DFT results

The reaction Mo(NMe2)4 → Mo(NMe2)3* + NMe2* (Mo(NMe2)4 = tetrakis(dimethylamido)molybdenum) on bare Mo(110) (1.12 nm² cell, gas at 10 Pa) was studied in transition-state theory on optB88-vdW//r2SCAN+rVV10 (remark: r2SCAN+rVV10 missed its lab check on sticking probabilities; a higher saddle may lie on the way; other bonds change too; the adsorbed molecule has a nearly broken bond), where its k_B T² d ln k/dT for the reaction from the adsorbed state at 250 °C equals 0.03 eV and its log10 of the rate constant from the adsorbed state in s⁻¹ at 250 °C equals 12.6.
one Li adatom on free-standing monolayer 1H-MoS₂ with a 21.8° pentagon-heptagon tilt boundary containing S-S bonds was studied in RPBE on r2SCAN+rVV10 geometries (remark: not checked against measurements), where its trans-sheet penetration energy barrier measured from the as-landed position equals 0.95 eV.
a free pair of neutral chlorine and calcium atoms (lowest state identified, negative values mean the calcium end is negative) was studied in scalar-relativistic r2SCAN, where its electric dipole moment at an internuclear distance of 0.45 Å equals 5.09 D, its electric dipole moment at an internuclear distance of 0.5 Å equals 4.00 D, its electric dipole moment at an internuclear distance of 0.6 Å equals 1.94 D, its electric dipole moment at an internuclear distance of 0.7 Å equals 1.18 D, its electric dipole moment at an internuclear distance of 0.8 Å equals 0.97 D and its electric dipole moment at an internuclear distance of 0.9 Å equals 0.98 D.
Within r2SCAN on r2SCAN+rVV10 geometries, intact adsorbed GaMe3 on a-SiO₂ with OH coverage of 4.1 nm⁻² (areal coverage of 0.69 per square nanometer) (remark: one small patch, and a learned potential made the glass; the surface is metastable, as it has a lower form) is found to have a ΔE_vac relative to the adsorbate-free surface of -0.15 eV.
Within PBE0-D3(BJ) on r2SCAN+rVV10 geometries, the reaction Si-O + H2 → Si-H + H-O of one molecule with one Si-O bond in organosilicate glass (SiCOH) with CH2 as a quarter of its bridges (modelled as Si32C16O48H32) (at one 1.62 Å bond picked as typical, with the attacked Si bonded to 3 O and 1 C, and the leaving O to 2 Si at an angle of 138° to the bond) (remark: the same calculation in r2SCAN+rVV10 missed its lab check on reaction energies; the glass is a bond-switching model) is found to have a ΔE_rxn (vs. free molecule + empty glass, negative = favourable) of 1.89 eV.
The reaction AsH3(g) → AsH2* + H* (dissociative adsorption) at the two atoms of one dimer (bare Ge and bare Ge) on clean strained Ge(001)-(2×1), ε_∥ = −1.5% (2.48 nm² surface cell) was studied in HSE06-D3(BJ)//r2SCAN+rVV10 (remark: r2SCAN+rVV10 missed its lab check on barriers), where its ΔE‡ (from the adsorbed state) equals 0.84 eV, its ΔE‡ measured from the infinitely separated reactants equals -0.15 eV and its reverse activation barrier E_a(rev) equals 1.68 eV.
an Sn atom occupying an Ta site in amorphous TaN (averaged over sites) was studied in r²SCAN (remark: not checked against measurements; a learned potential made the glass; some hops differ from the host atom's; only 1 site gave a value; sites were chosen for an easy hop of the host's atom), where its dopant–vacancy pair binding energy, adjacent Ta vacancy, positive if attractive equals 2.29 eV and its vacancy-hop activation energy relative to Ta self-diffusion (migration barrier difference minus binding energy) equals -1.86 eV.
an otherwise bare anatase TiO₂(101) slab carrying 3.4 adsorbed HCl per nm² (1.16 nm² surface cell) was studied in r2SCAN+rVV10, where its mean Bader charge before modification of surface O bonded to 1 H of the added atoms equals -1.04 e, its mean Bader charge of surface O bonded to 1 added H, after modification equals -1.23 e, its mean interatomic distance, prior to modification, along the O–Ti back bonds that stay intact, for surface O binding 1 added H equals 1.829 angstrom and its average length of the unbroken O–Ti back bonds after surface modification, for surface O atoms with 1 added H attached equals 1.987 angstrom.
the gas-phase reaction CH3C(CH2)NCCH2 → CH2CCH2 + CH2CNH was studied in ωB97M-V//PBE0-D3(BJ) (remark: not checked against measurements), where its reaction enthalpy at 298 K equals 131.0 kJ/mol.
Within DLPNO-CCSD(T)/CBS//B3LYP-D4 plus ωB97M-V/SMD solvation, the aqueous reaction H3PO4 + Si(OH)3(OSiF(OSi(OH)3)2) → SiF(OSi(OH)3)2(OP(O)(OH)2) + Si(OH)4 (purely implicit solvation in pure water, undissociated molecules at 1 M) (remark: checked against only a few measurements) is found to have a Gibbs free energy change for the reaction at 25 °C of 3.5 kJ/mol.
Within a collision-limit estimate on PBE0-D3(BJ), the gas-phase reaction AuMe(NCMe) → AuMe + MeCN (NCMe: acetonitrile) (remark: not checked against measurements) is found to have an upper limit of log10 k∞ (k∞ in s⁻¹) at 200 °C of 4.9, an upper limit of log10 k∞ (k∞ in s⁻¹) at 300 °C of 7.0 and an upper limit of log10 k∞ (k∞ in s⁻¹) at 400 °C of 8.5.
Within harmonic transition-state theory on r2SCAN+rVV10//rev-vdW-DF2, the reaction SiH2* → SiH* + H* on Sc/Si-terminated ScSi(010) (axes c < a < b) (remark: the same calculation in rev-vdW-DF2 missed its lab check on barriers; the program warned about an electronic state; the barrier may be too low, as DFT didn't follow the whole path) is found to have a log10(k_f/s⁻¹) at 200 °C of 11.0, a log10(k_f/s⁻¹) at 300 °C of 11.4, a log10(k_f/s⁻¹) at 400 °C of 11.7 and a log10 of the reverse rate constant in s⁻¹ at 300 °C, per site at unit coverages of 6.7.
Within GGA-PBEsol, Ir(111) with one in four surface atoms substituted by Zr (remark: the added element's arrangement is assumed) is found to have a WF of 4.76 eV.
A tellurium dopant on a phosphorus site in zinc-blende indium monophosphide in F4̄3m (1×10²⁰ cm⁻³ of defects in the +1 charge state, neglecting phonon-carrier scattering) was studied in PBEsol (partly with r2SCAN force constants) + T-matrix and Boltzmann transport (remark: the same calculation in r2SCAN missed its lab check on dopants that give free carriers; the defect's scattering is probably a little low), where its lattice contribution to the thermal conductivity at 200 K equals 30.9 W/(m K), its lattice contribution to the thermal conductivity at 400 K equals 16.7 W/(m K) and its lattice contribution to the thermal conductivity at 600 K equals 11.2 W/(m K).
Within HSE06 on r2SCAN geometries, an O atom (bonded to 1 Ga and 2 Zn; 3.00 Å from the defect) at interstitial H (charge -1; as a hydroxyl; nearest metals Zn at 2.3 Å, Zn at 2.5 Å, Zn at 2.6 Å, In at 2.7 Å and Ga at 3.3 Å) in InGaZnO₄ in the amorphous state (remark: such values missed their lab check; a learned potential made the glass; it may ionize in a larger cell; metals trap two of the electrons, and in HSE06 such forms are almost never as stable as charge +1) is found to have a nuclear quadrupole coupling constant C_Q of ¹⁷O of 5.27 MHz.
Within rev-vdW-DF2, C₂H₂(ads) on β-Mo₂N(001) (Mo/N-term.) (remark: this method missed its lab check) is found to have an adsorbate binding energy (negative = attractive) of -2.76 eV and an E_form using CH₄ gas and H₂ gas as references of 1.74 eV.
the gas-phase reaction W(NtBu)2(OH)2 → W(NtBu)2(OH) + OH was studied in PBE0-D3(BJ) (remark: not checked against measurements), where its BDE at 298 K equals 461.8 kJ/mol and its entropy change of the reaction at 298 K and 1 bar equals 177 J/(mol K).
the reaction SiBr3CH3* → SiBr2CH3* + Br* on Si-terminated Mo3Si(110) was studied in optB88-vdW//rev-vdW-DF2 (remark: not checked against measurements; an adsorbed state has a lower form, perhaps behind a barrier), where its Δ_rE for separately adsorbed species equals -1.26 eV.
F substituting for O at the 180° domain wall on (010) in ferroelectric orthorhombic (Pca2_1) HfO₂ (sign-flipped tetragonal distortion, zero polar-layer shift, Pbca-like at the wall, q = +1, defect at x = 0.25, y = 0.75, z = 0.25 of the nonpolar parent cell, 3-fold O site, areal density 1/(53 Å²) on the wall, wall migration with oxygen passing through the plane of cations) was studied in r2SCAN+rVV10 (remark: not checked against measurements), where its domain-wall motion barrier without the defect, for the same wall area equals 0.826 eV.
an antiparallel bilayer of boron phosphide on WS2 in AbA Ac stacking (atomic planes listed from the bottom, A/B/C for anions, layers strained to share one in-plane unit cell) was studied in optB86b-vdW (remark: not checked against measurements), where its electrostatic potential difference (vacuum above minus vacuum below) equals 100.4 mV.
Within HSE, a silicon–vacancy defect pair (Si_N–V_N) in β-trisilicon tetranitride (charge -3, spin 1/2, on the N site with 3 Si at a mean 1.74 Å and the N site with 3 Si at a mean 1.74 Å, about C1 symmetry, nucleus: Si with 3 N at 1.85 to 1.90 Å and 1 Si at 2.34 Å, with the most spin) is found to have a site spin magnetisation (Voronoi-cell integration) of 0.220 electrons, a l = 0 projected spin population in the atom's PAW sphere of 0.036 electrons, a p contribution to the site's PAW-sphere spin magnetisation of 0.044 electrons and a d-projected spin magnetization within the atom's PAW sphere of 0.016 electrons.
[RuO₂F₃(H₂O)]⁻ dissolved in water (distorted octahedral, triplet) was studied in ωB97M-V/SMD//B3LYP-D4 with no outer waters, where its E_HOMO equals -10.010 eV, its energy of the lowest unoccupied molecular orbital (which may be diffuse) equals -1.708 eV, its solvation energy from a continuum solvent model equals -276.3 kJ/mol and its dipole moment in the center-of-mass frame equals 5.84 D.
A gallium dopant on a lithium site in trigonal lithium metaniobate (under the most favourable growth conditions for the dopant, Δμ_Ga = -0.01 eV and Δμ_Li = -2.03 eV relative to the elemental phases) was studied in r2SCAN with HSE06 band edges (remark: not checked against measurements), where its formation energy at the VBM for charge state +2 equals -7.51 eV and its defect formation energy at mid-gap equals -2.48 eV.
A zirconium dopant on a molybdenum site in 2H-molybdenum(IV) selenide (atoms exchanged with reservoirs of the pure elements) was studied in r2SCAN+rVV10 with HSE06 band edges (remark: not checked against measurements), where its defect formation energy at mid-gap equals -1.29 eV and its favored charge state for the Fermi level at the gap center equals -1 e.